We ran r2SCAN+rVV10 on the ligand transfer F* + Ga(CH3)3 → CH3* + GaF(CH3)2, which hands CH3 to a top Al atom (originally bonded to 4 F and 2 O) on AlOF in amorphous form (A = 1.39 nm² per surface cell) (remark: one site of one small amorphous model; the starting site has a lower form) and found that its interatomic C-Al distance in the activated complex (bond made by the reaction) is 2.21 Å, its interatomic Ga-F distance in the activated complex (bond made by the reaction) is 2.14 Å, its gallium-carbon distance in the transition-state geometry, for the bond that breaks is 2.12 Å, its fluorine-aluminum distance in the transition-state geometry, for the bond that breaks is 3.29 Å and its lower bound on ν‡, the imaginary frequency at the saddle point is 236 cm^-1.